When aqueous F⁻-induced Si–Si bond cleavage in SiH3–SiH3, a cluster model for silicon (A-type (associative) path, +1 explicit H2O, 1 M etchant) is calculated with ωB97M-V/SMD//B3LYP-D4 (remark: this method missed its lab check; rough, as its top isn't a saddle; with so few waters the barrier may be far off), the gas-phase ΔE_el part of the activation Gibbs energy at 25 °C is -87.4 kJ/mol, the implicit-solvent correction to the activation free energy at 25 °C is 101.5 kJ/mol, the contribution of the zero-point energy change to the free energy of activation at 25 °C is 0.0 kJ/mol, the thermal enthalpy contribution to ΔG‡ at 25 °C is 3.8 kJ/mol and the −TΔ‡S (25 °C) is 27.4 kJ/mol.
When the aqueous SiF3-OSiH3 + NH3 reaction (Si–O cleavage, SiO2 cluster model) (microsolvated by 3 extra waters, 1 mol/L etchant, associative route) is calculated with ωB97M-V/SMD//B3LYP-D4 (remark: this method missed its lab check; another of the molecules may react from a side branch more easily), the gas-phase ΔE_el part of the activation Gibbs energy at 25 °C is 45.8 kJ/mol, the implicit-solvent correction to the activation free energy at 25 °C is -5.2 kJ/mol, the contribution of the zero-point energy change to the free energy of activation at 25 °C is -3.4 kJ/mol, the thermal enthalpy contribution to ΔG‡ at 25 °C is 0.4 kJ/mol and the −TΔ‡S (25 °C) is -2.5 kJ/mol.
We ran ωB97M-V/SMD//B3LYP-D4 on aqueous HF2⁻ attack on the Si-H bond of the silicon native oxide model cluster Si(OSiH3)(SiH3)2-H in the presence of NH4⁺ (3 additional explicit water molecules, 1 M preassociated etchant, associative pathway) (remark: this method missed its lab check) and found that its gas-phase ΔE_el part of the activation Gibbs energy at 25 °C is 23.9 kJ/mol, its implicit-solvent correction to the activation free energy at 25 °C is -15.8 kJ/mol, its contribution of the zero-point energy change to the free energy of activation at 25 °C is 0.8 kJ/mol, its thermal enthalpy contribution to ΔG‡ at 25 °C is 0.4 kJ/mol and its −TΔ‡S (25 °C) is 54.5 kJ/mol.
We ran ωB97M-V/SMD//B3LYP-D4 on the oxidation of the Ge–Si bond in the SiGe cluster model Ge(SiH3)2(OH)-SiH3 by ClO⁻ in water (extra explicit H2O: 3, etchant: 1 mol/L, reaction type: multistep oxidation) (remark: this method missed its lab check; only the oxidant's O transfer was searched, and its Cl transfer may be much faster; ωB97M-V's barriers for Ge and SiGe are far above those from measured etch rates) and found that its gas-phase ΔE_el part of the activation Gibbs energy at 25 °C is -107.5 kJ/mol, its implicit-solvent correction to the activation free energy at 25 °C is 71.5 kJ/mol, its contribution of the zero-point energy change to the free energy of activation at 25 °C is 12.9 kJ/mol, its thermal enthalpy contribution to ΔG‡ at 25 °C is -4.1 kJ/mol and its −TΔ‡S (25 °C) is 65.9 kJ/mol.
When the splitting of the Si–Si bond of the SiGe model cluster SiF3-Si(SiH3)(GeH3)2 in water with OH⁻ as the etching species (microsolvated by 3 extra waters, 1 mol/L etchant, associative route) is calculated with ωB97M-V/SMD//B3LYP-D4 (remark: this method missed its lab check), the gas-phase ΔE_el part of the activation Gibbs energy at 25 °C is 11.7 kJ/mol, the implicit-solvent correction to the activation free energy at 25 °C is 50.7 kJ/mol, the contribution of the zero-point energy change to the free energy of activation at 25 °C is -14.1 kJ/mol, the thermal enthalpy contribution to ΔG‡ at 25 °C is -2.6 kJ/mol and the −TΔ‡S (25 °C) is 3.6 kJ/mol.
We ran ωB97M-V/SMD//B3LYP-D4 on HF-induced B–O bond rupture in aqueous solution for the borosilicate glass model B(OH)2-OSi(OH)3 (no extra explicit waters, [etchant] = 1 mol/L, by an associative mechanism) (remark: this method missed its lab check) and found that its gas-phase ΔE_el part of the activation Gibbs energy at 25 °C is 70.4 kJ/mol, its implicit-solvent correction to the activation free energy at 25 °C is -0.3 kJ/mol, its contribution of the zero-point energy change to the free energy of activation at 25 °C is -0.5 kJ/mol, its thermal enthalpy contribution to ΔG‡ at 25 °C is -3.5 kJ/mol and its −TΔ‡S (25 °C) is 35.7 kJ/mol.
We ran ωB97M-V/SMD//B3LYP-D4 on H3PO4-assisted hydrolysis of the Si–O bond in the SiO2 cluster model SiF3-OSi(OH)2F in aqueous solution (microsolvated by 3 extra waters, 1 mol/L etchant, associative route) (remark: this method missed its lab check; rough, as its top isn't a saddle) and found that its gas-phase ΔE_el part of the activation Gibbs energy at 25 °C is 50.2 kJ/mol, its implicit-solvent correction to the activation free energy at 25 °C is -8.3 kJ/mol, its contribution of the zero-point energy change to the free energy of activation at 25 °C is -0.5 kJ/mol, its thermal enthalpy contribution to ΔG‡ at 25 °C is 0.8 kJ/mol and its −TΔ‡S (25 °C) is -3.3 kJ/mol.
When the aqueous cleavage of the Si-P bond of SiF3-PH2 (a cluster model of phosphorus-doped silicon) by HF (microsolvated by 3 extra waters, 1 mol/L etchant, associative route) is calculated with ωB97M-V/SMD//B3LYP-D4 (remark: this method missed its lab check), the gas-phase ΔE_el part of the activation Gibbs energy at 25 °C is 31.2 kJ/mol, the implicit-solvent correction to the activation free energy at 25 °C is -40.5 kJ/mol, the contribution of the zero-point energy change to the free energy of activation at 25 °C is -2.5 kJ/mol, the thermal enthalpy contribution to ΔG‡ at 25 °C is 0.5 kJ/mol and the −TΔ‡S (25 °C) is 49.5 kJ/mol.